With r2SCAN, we obtain for Ti₄Sn(PO₄)₆ (R-3, #148) an average atomic basin volume of titanium from Bader analysis of 6.8 Å³, an average atomic basin volume of tin from Bader analysis of 20.9 Å³, an average atomic basin volume of phosphorus from Bader analysis of 2.7 Å³ and an average atomic basin volume of oxygen from Bader analysis of 15.5 Å³.
Calculations on Cu2MgSnSe4 (I-42m) with r2SCAN yield an average atomic basin volume of copper from Bader analysis of 15.6 Å³, an average atomic basin volume of magnesium from Bader analysis of 7.0 Å³, an average atomic basin volume of tin from Bader analysis of 21.9 Å³ and an average atomic basin volume of selenium from Bader analysis of 33.0 Å³.
Calculations on Sr₅P₉ (Fdd2, #43) with r2SCAN yield an average atomic basin volume of strontium from Bader analysis of 19.6 Å³ and an average atomic basin volume of phosphorus from Bader analysis of 27.4 Å³.
Calculations on Y3Ag3TeS8 (R-3m) with r2SCAN yield an average atomic basin volume of silver from Bader analysis of 19.1 Å³, an average atomic basin volume of yttrium from Bader analysis of 14.5 Å³, an average atomic basin volume of tellurium from Bader analysis of 18.9 Å³ and an average atomic basin volume of sulfur from Bader analysis of 27.6 Å³.
With r2SCAN+rVV10, we obtain for Pd₃P₂S₈ (P-3m1, #164) an average atomic basin volume of palladium from Bader analysis of 18.0 Å³, an average atomic basin volume of phosphorus from Bader analysis of 10.3 Å³ and an average atomic basin volume of sulfur from Bader analysis of 26.7 Å³.
With r2SCAN, we obtain for AmIrIn (P-62m, #189) an average atomic basin volume of americium from Bader analysis of 20.9 Å³, an average atomic basin volume of iridium from Bader analysis of 25.6 Å³ and an average atomic basin volume of indium from Bader analysis of 19.3 Å³.
With r2SCAN, we obtain for Li₄AgNp₃Se₈ (R-3m, #166) an average atomic basin volume of lithium from Bader analysis of 4.1 Å³, an average atomic basin volume of silver from Bader analysis of 19.9 Å³, an average atomic basin volume of neptunium from Bader analysis of 20.6 Å³ and an average atomic basin volume of selenium from Bader analysis of 34.5 Å³.
Calculations on WCr (Imma, #74) with r2SCAN yield an average atomic basin volume of tungsten from Bader analysis of 16.8 Å³ and an average atomic basin volume of chromium from Bader analysis of 11.1 Å³.
With r2SCAN+rVV10, we obtain for CuGa₂Se₃Br (Cm, #8) an average atomic basin volume of copper from Bader analysis of 15.2 Å³, an average atomic basin volume of gallium from Bader analysis of 14.4 Å³, an average atomic basin volume of selenium from Bader analysis of 30.3 Å³ and an average atomic basin volume of bromine from Bader analysis of 33.6 Å³.
Calculations on AgTeF₅ (Pnma, #62) with r2SCAN+rVV10 yield an average atomic basin volume of silver from Bader analysis of 17.9 Å³, an average atomic basin volume of tellurium from Bader analysis of 15.1 Å³ and an average atomic basin volume of fluorine from Bader analysis of 13.2 Å³.
With r2SCAN+rVV10, we obtain for Cs4SiS4 (P42/nmc) an average atomic basin volume of cesium from Bader analysis of 39.5 Å³, an average atomic basin volume of silicon from Bader analysis of 5.7 Å³ and an average atomic basin volume of sulfur from Bader analysis of 37.4 Å³.
Calculations on NASICON-type MgTi₄(PO₄)₆ with r2SCAN yield an average atomic basin volume of magnesium from Bader analysis of 5.3 Å³, an average atomic basin volume of titanium from Bader analysis of 6.8 Å³, an average atomic basin volume of phosphorus from Bader analysis of 2.8 Å³ and an average atomic basin volume of oxygen from Bader analysis of 15.8 Å³.
Calculations on Al4SnSe7 (Pmn21) with r2SCAN+rVV10 yield an average atomic basin volume of aluminum from Bader analysis of 6.2 Å³, an average atomic basin volume of tin from Bader analysis of 32.4 Å³ and an average atomic basin volume of selenium from Bader analysis of 37.4 Å³.
Calculations on CsNaCeCl₆ (P-31c, #163) with r2SCAN+rVV10 yield an average atomic basin volume of cesium from Bader analysis of 39.4 Å³, an average atomic basin volume of sodium from Bader analysis of 9.0 Å³, an average atomic basin volume of cerium from Bader analysis of 17.6 Å³ and an average atomic basin volume of chlorine from Bader analysis of 36.4 Å³.
Calculations on MnNi₁₂Sb₃ (P4/mmm, #123) with r2SCAN yield an average atomic basin volume of manganese from Bader analysis of 10.3 Å³, an average atomic basin volume of nickel from Bader analysis of 11.4 Å³ and an average atomic basin volume of antimony from Bader analysis of 16.1 Å³.
With r2SCAN, we obtain for Na4Pt3 (P6/mmm) an average atomic basin volume of sodium from Bader analysis of 10.2 Å³ and an average atomic basin volume of platinum from Bader analysis of 31.1 Å³.
Calculations on Rb₂LuSi₄O₁₀F (P2₁/m, #11) with r2SCAN yield an average atomic basin volume of rubidium from Bader analysis of 26.0 Å³, an average atomic basin volume of lutetium from Bader analysis of 11.9 Å³, an average atomic basin volume of silicon from Bader analysis of 2.8 Å³, an average atomic basin volume of oxygen from Bader analysis of 17.9 Å³ and an average atomic basin volume of fluorine from Bader analysis of 16.1 Å³.
Calculations on IrCuZn (C2/m, #12) with r2SCAN yield an average atomic basin volume of iridium from Bader analysis of 17.2 Å³, an average atomic basin volume of copper from Bader analysis of 11.2 Å³ and an average atomic basin volume of zinc from Bader analysis of 10.9 Å³.
Calculations on Hf₂Al₃Ge₂ (C2/m, #12) with r2SCAN yield an average atomic basin volume of hafnium from Bader analysis of 15.7 Å³, an average atomic basin volume of aluminum from Bader analysis of 14.4 Å³ and an average atomic basin volume of germanium from Bader analysis of 22.9 Å³.
With r2SCAN, we obtain for TaFe₂Ir (P4/mmm, #123) an average atomic basin volume of tantalum from Bader analysis of 12.8 Å³, an average atomic basin volume of iron from Bader analysis of 11.3 Å³ and an average atomic basin volume of iridium from Bader analysis of 19.1 Å³.
With r2SCAN, we obtain for Ag5Au2Ga2 (C2/m) an average atomic basin volume of silver from Bader analysis of 17.7 Å³, an average atomic basin volume of gold from Bader analysis of 21.6 Å³ and an average atomic basin volume of gallium from Bader analysis of 14.2 Å³.
With r2SCAN+rVV10, we obtain for ordered Mg₀.₂₅Cd₀.₂₅Zn₀.₅Te (I-42m, #121) an average atomic basin volume of magnesium from Bader analysis of 7.5 Å³, an average atomic basin volume of cadmium from Bader analysis of 24.1 Å³, an average atomic basin volume of zinc from Bader analysis of 17.2 Å³ and an average atomic basin volume of tellurium from Bader analysis of 45.4 Å³.
With r2SCAN, we obtain for La₂Ag₄Ga₃Sn (P-4m2, #115) an average atomic basin volume of lanthanum from Bader analysis of 23.8 Å³, an average atomic basin volume of silver from Bader analysis of 22.4 Å³, an average atomic basin volume of gallium from Bader analysis of 19.2 Å³ and an average atomic basin volume of tin from Bader analysis of 24.6 Å³.
With r2SCAN+rVV10, we obtain for RbAgGa₂Cl₈ (P-3, #147) an average atomic basin volume of rubidium from Bader analysis of 29.4 Å³, an average atomic basin volume of silver from Bader analysis of 19.1 Å³, an average atomic basin volume of gallium from Bader analysis of 11.0 Å³ and an average atomic basin volume of chlorine from Bader analysis of 30.8 Å³.
Calculations on NiCO3 (Pnma) with r2SCAN+U yield an average atomic basin volume of nickel from Bader analysis of 8.9 Å³, an average atomic basin volume of carbon from Bader analysis of 2.8 Å³ and an average atomic basin volume of oxygen from Bader analysis of 11.7 Å³.
Calculations on YGaSi (Imma, #74) with r2SCAN yield an average atomic basin volume of yttrium from Bader analysis of 16.3 Å³, an average atomic basin volume of gallium from Bader analysis of 21.5 Å³ and an average atomic basin volume of silicon from Bader analysis of 21.6 Å³.
Calculations on FeCu3 (P-6m2) with r2SCAN yield an average atomic basin volume of iron from Bader analysis of 11.6 Å³ and an average atomic basin volume of copper from Bader analysis of 11.6 Å³.
Calculations on Sr₄AgSn₃ (Pmm2, #25) with r2SCAN yield an average atomic basin volume of strontium from Bader analysis of 23.2 Å³, an average atomic basin volume of silver from Bader analysis of 41.7 Å³ and an average atomic basin volume of tin from Bader analysis of 47.4 Å³.
Calculations on RbKZrBr6 (P-31c) with r2SCAN+rVV10 yield an average atomic basin volume of rubidium from Bader analysis of 29.4 Å³, an average atomic basin volume of potassium from Bader analysis of 22.4 Å³, an average atomic basin volume of zirconium from Bader analysis of 12.7 Å³ and an average atomic basin volume of bromine from Bader analysis of 42.8 Å³.
Calculations on RbTaB₂O₆ (Pmn2₁, #31) with r2SCAN yield an average atomic basin volume of rubidium from Bader analysis of 27.2 Å³, an average atomic basin volume of tantalum from Bader analysis of 9.0 Å³, an average atomic basin volume of boron from Bader analysis of 1.7 Å³ and an average atomic basin volume of oxygen from Bader analysis of 16.7 Å³.
Calculations on TlYVCl₆ (P-31c, #163) with r2SCAN+U+rVV10 yield an average atomic basin volume of thallium from Bader analysis of 32.8 Å³, an average atomic basin volume of yttrium from Bader analysis of 13.9 Å³, an average atomic basin volume of vanadium from Bader analysis of 11.4 Å³ and an average atomic basin volume of chlorine from Bader analysis of 32.8 Å³.
Calculations on FrK₂Ag₃P₂ (R-3m, #166) with r2SCAN+rVV10 yield an average atomic basin volume of francium from Bader analysis of 40.0 Å³, an average atomic basin volume of potassium from Bader analysis of 21.1 Å³, an average atomic basin volume of silver from Bader analysis of 24.5 Å³ and an average atomic basin volume of phosphorus from Bader analysis of 31.6 Å³.